crystal	case	functional	remark	intrinsic switching field from the maximum slope of the energy path, forward [MV/cm]	backward intrinsic coercive field (maximum-slope estimate from the switching path) [MV/cm]
Zn/Sn co-substituted wurtzite AlN with cation-site fractions of 4.17% Zn and 4.17% Sn	stress-free, one quasi-random Al44Zn2Sn2N48 cell, uniform polarization reversal through the layered hexagonal structure	GGA-PBEsol	the same calculation in r2SCAN+rVV10 missed its lab check; real films switch at far lower fields	28.0	28.2
Hf0.25Zr0.75O2 (polar orthorhombic Pca2₁) doped with Al on 6.25% of the cation sublattice and charge-balanced by vacancies on 1.56% of O sites	stress-free, one quasi-random Zr23Hf7Al2O63 cell, uniform polarization reversal with the polar and spacer layers swapping roles	GGA-PBEsol	the same calculation in r2SCAN+rVV10 missed its lab check; real films switch at far lower fields	6.9	4.0
polar orthorhombic (Pca21) Hf0.25Zr0.75O2 with Ti on 3.12% of the cation sites	stress-free, one quasi-random Zr24Hf7TiO64 cell, uniform polarization reversal with the polar and spacer layers swapping roles	r²SCAN	the same calculation in r2SCAN+rVV10 missed its lab check; another path to the same state is lower; real films switch at far lower fields	12.2	12.3
polar orthorhombic (Pca21) ZrO2 with Ca on 6.25% of the cation sites and W on 6.25% of the cation sites	stress-free, one quasi-random Zr28Ca2W2O64 cell, uniform polarization reversal with the polar and spacer layers swapping roles	r²SCAN	the same calculation in r2SCAN+rVV10 missed its lab check; real films switch at far lower fields	4.7	7.6
polar orthorhombic (Pca21) Hf0.5Zr0.5O2 with Y on 12.5% of the cation sites and Mo on 6.25% of the cation sites	stress-free, one quasi-random Hf13Zr13Y4Mo2O64 cell, uniform polarization reversal with the polar and spacer layers swapping roles	r²SCAN	the same calculation in r2SCAN+rVV10 missed its lab check; real films switch at far lower fields	8.2	5.3
Hf0.5Zr0.5O2 (polar orthorhombic Pca2₁) doped with Ga on 12.5% of the cation sublattice and charge-balanced by vacancies on 3.12% of O sites	(001) film at +2% biaxial strain, one quasi-random Hf14Zr14Ga4O62 cell, uniform polarization reversal with oxygen crossing the cation planes, through Pbcm	r2SCAN+rVV10	this method missed its lab check; the polar phase is strongly distorted; includes an atom's hop to another site; real films switch at far lower fields	21.4	16.5
HfO2 (polar orthorhombic Pca2₁) doped with Sc on 6.25% of the cation sublattice and charge-balanced by vacancies on 1.56% of O sites	(111) film at -2% biaxial strain, one quasi-random Hf30Sc2O63 cell, uniform polarization reversal with oxygen crossing the cation planes, through Pbcm	r2SCAN+rVV10	this method missed its lab check; real films switch at far lower fields	19.3	19.0
ZrO2 (polar orthorhombic Pca2₁) doped with Er on 6.25% of the cation sublattice and charge-balanced by vacancies on 1.56% of O sites	(001) film at +2% biaxial strain, one quasi-random Zr30Er2O63 cell, uniform polarization reversal with oxygen crossing the cation planes, through Pbcm	r2SCAN+rVV10	this method missed its lab check; real films switch at far lower fields	14.7	13.9
polar Pca2₁ phase of ZrO2 with 6.25 cat.% Ba and 12.5 cat.% Nb	stress-free, one quasi-random Zr26Nb4Ba2O64 cell, uniform polarization reversal with the polar and spacer layers swapping roles	r²SCAN	the same calculation in r2SCAN+rVV10 missed its lab check; real films switch at far lower fields	8.0	7.8
wurtzite AlN with zirconium substituted on 6.25% of cation sites and a compensating cation-vacancy concentration of 2.08% of cation sites	(0001) film at -1% biaxial strain, one quasi-random Al44Zr3N48 cell, uniform polarization reversal through the layered hexagonal structure	r²SCAN	the same calculation in r2SCAN+rVV10 missed its lab check; real films switch at far lower fields	34.4	34.7
polar orthorhombic (Pca21) ZrO2 with Y on 6.25% of the cation sites and Nb on 6.25% of the cation sites	(001) film at +2% biaxial strain, one quasi-random Zr28Y2Nb2O64 cell, uniform polarization reversal with oxygen crossing the cation planes, through Pbcm	GGA-PBEsol	the same calculation in r2SCAN+rVV10 missed its lab check; real films switch at far lower fields	14.1	14.1
wurtzite ZnO with Li on 4.17% of the cation sites and compensating vacancies on 2.08% of the O sites	stress-free, one quasi-random Zn46Li2O47 cell, uniform polarization reversal through the layered hexagonal structure	DFT-LDA	the same calculation in r2SCAN+rVV10 missed its lab check; real films switch at far lower fields	18.8	18.2
polar orthorhombic (Pca21) Hf0.5Zr0.5O2 with Ba on 3.12% of the cation sites and compensating vacancies on 1.56% of the O sites	(001) film at 0% biaxial strain, one quasi-random Zr16Hf15BaO63 cell, uniform polarization reversal with oxygen crossing the cation planes, through Pbcm	DFT-LDA	the same calculation in r2SCAN+rVV10 missed its lab check; real films switch at far lower fields	18.5	17.5
polar Pca2₁ phase of ZrO2 with 3.12 cat.% Ga and 3.12 cat.% V	stress-free, one quasi-random Zr30GaVO64 cell, uniform polarization reversal with oxygen crossing the cation planes, through Pbcm	DFT-LDA	the same calculation in r2SCAN+rVV10 missed its lab check; real films switch at far lower fields	12.6	12.6
polar orthorhombic (Pca21) Hf0.5Zr0.5O2 with Ti on 12.5% of the cation sites	(111) film at -2% biaxial strain, one quasi-random Hf14Zr14Ti4O64 cell, uniform polarization reversal with oxygen crossing the cation planes, through Pbcm	r²SCAN	the same calculation in r2SCAN+rVV10 missed its lab check; real films switch at far lower fields	13.6	13.1
Zn/Ti co-substituted wurtzite Al0.75Sc0.25N with cation-site fractions of 8.33% Zn and 8.33% Ti	stress-free, one quasi-random Al28Sc12Ti4Zn4N48 cell, uniform polarization reversal through the layered hexagonal structure	r²SCAN	the same calculation in r2SCAN+rVV10 missed its lab check; real films switch at far lower fields	13.1	12.2
Mg/Si co-substituted wurtzite AlN with cation-site fractions of 8.33% Mg and 8.33% Si	(0001) film at -3% biaxial strain, one quasi-random Al40Mg4Si4N48 cell, uniform polarization reversal through the layered hexagonal structure	r2SCAN+rVV10	this method missed its lab check; real films switch at far lower fields	53.1	51.8
As-doped wurtzite Al0.75Sc0.25N (8.33% anion substitution)	stress-free, one quasi-random Al36Sc12N44As4 cell, uniform polarization reversal through the layered hexagonal structure	r2SCAN+rVV10	this method missed its lab check; real films switch at far lower fields	25.3	23.6
V,N-codoped polar orthorhombic ZrO2 (Pca2₁) with V on 3.12% of cation sites and N on 1.56% of anion sites	stress-free, one quasi-random Zr31VO63N cell, uniform polarization reversal with oxygen crossing the cation planes, through Pbcm	r²SCAN	the same calculation in r2SCAN+rVV10 missed its lab check; real films switch at far lower fields	13.5	13.4
polar orthorhombic (Pca21) HfO2 with Mg on 6.25% of the cation sites and Ta on 12.5% of the cation sites	stress-free, one quasi-random Hf26Ta4Mg2O64 cell, uniform polarization reversal with oxygen crossing the cation planes, through Pbcm	DFT-LDA	the same calculation in r2SCAN+rVV10 missed its lab check; real films switch at far lower fields	17.9	18.8
Hf0.5Zr0.5O2 (polar orthorhombic Pca2₁) doped with Zn on 3.12% of the cation sublattice and charge-balanced by vacancies on 1.56% of O sites	(001) film at 0% biaxial strain, one quasi-random Zr16Hf15ZnO63 cell, uniform polarization reversal through the tetragonal structure	DFT-LDA	the same calculation in r2SCAN+rVV10 missed its lab check; real films switch at far lower fields	10.4	9.7
Sc,F-codoped polar orthorhombic Hf0.5Zr0.5O2 (Pca2₁) with Sc on 3.12% of cation sites and F on 1.56% of anion sites	stress-free, one quasi-random Zr16Hf15ScO63F cell, uniform polarization reversal through the tetragonal structure	r2SCAN+rVV10	this method missed its lab check; real films switch at far lower fields	15.0	14.4
Y,Cl-codoped polar orthorhombic ZrO2 (Pca2₁) with Y on 3.12% of cation sites and Cl on 1.56% of anion sites	stress-free, one quasi-random Zr31YO63Cl cell, uniform polarization reversal with oxygen crossing the cation planes, through Pbcm	GGA-PBEsol	the same calculation in r2SCAN+rVV10 missed its lab check; real films switch at far lower fields	14.0	13.5
Hf0.5Zr0.5O2 (polar orthorhombic Pca2₁) doped with Sr on 3.12% of the cation sublattice and charge-balanced by vacancies on 1.56% of O sites	(111) film at +1% biaxial strain, one quasi-random Zr16Hf15SrO63 cell, uniform polarization reversal through the tetragonal structure	DFT-LDA	the same calculation in r2SCAN+rVV10 missed its lab check; real films switch at far lower fields	9.3	6.8
Mg/Hf co-substituted wurtzite AlN with cation-site fractions of 16.7% Mg and 16.7% Hf	(0001) film at -3% biaxial strain, one quasi-random Al32Mg8Hf8N48 cell, uniform polarization reversal through the layered hexagonal structure	GGA-PBEsol	the same calculation in r2SCAN+rVV10 missed its lab check; real films switch at far lower fields	35.2	34.5
Mg/Mo co-substituted wurtzite AlN with cation-site fractions of 6.25% Mg and 2.08% Mo	stress-free, one quasi-random Al44Mg3MoN48 cell, uniform polarization reversal through the layered hexagonal structure	r2SCAN+rVV10	this method missed its lab check; real films switch at far lower fields	25.4	26.6
wurtzite ZnO with Ce on 2.08% of the cation sites and compensating vacancies on 2.08% of the cation sites	stress-free, one quasi-random Zn46CeO48 cell, uniform polarization reversal through the layered hexagonal structure	r²SCAN	the same calculation in r2SCAN+rVV10 missed its lab check; real films switch at far lower fields	17.9	17.9
polar Pca2₁ phase of HfO2 with 6.25 cat.% La and 6.25 cat.% Nb	(001) film at +2% biaxial strain, one quasi-random Hf28La2Nb2O64 cell, uniform polarization reversal with oxygen crossing the cation planes, through Pbcm	r²SCAN	the same calculation in r2SCAN+rVV10 missed its lab check; real films switch at far lower fields	17.6	17.1
Hf0.5Zr0.5O2 (polar orthorhombic Pca2₁) doped with Lu on 6.25% of the cation sublattice and charge-balanced by vacancies on 1.56% of O sites	(001) film at -2% biaxial strain, one quasi-random Hf15Zr15Lu2O63 cell, uniform polarization reversal with oxygen crossing the cation planes, through Pbcm	r²SCAN	the same calculation in r2SCAN+rVV10 missed its lab check; real films switch at far lower fields	20.0	18.9
Hf0.75Zr0.25O2 (polar orthorhombic Pca2₁) doped with Ca on 3.12% of the cation sublattice and charge-balanced by vacancies on 1.56% of O sites	stress-free, one quasi-random Hf23Zr8CaO63 cell, uniform polarization reversal with oxygen crossing the cation planes, through Pbcm	GGA-PBEsol	the same calculation in r2SCAN+rVV10 missed its lab check; real films switch at far lower fields	17.8	17.9
Hf0.5Zr0.5O2 (polar orthorhombic Pca2₁) doped with Er on 6.25% of the cation sublattice and charge-balanced by vacancies on 1.56% of O sites	(001) film at -2% biaxial strain, one quasi-random Hf15Zr15Er2O63 cell, uniform polarization reversal with the polar and spacer layers swapping roles	GGA-PBEsol	the same calculation in r2SCAN+rVV10 missed its lab check; real films switch at far lower fields	10.1	7.9
wurtzite-type Al0.67Sc0.33N doped with hafnium on 8.33% of the cation sites and carbon on 8.33% of the anion sites	stress-free, one quasi-random Al28Sc16Hf4C4N44 cell, uniform polarization reversal through the layered hexagonal structure	r²SCAN	the same calculation in r2SCAN+rVV10 missed its lab check; real films switch at far lower fields	10.7	9.2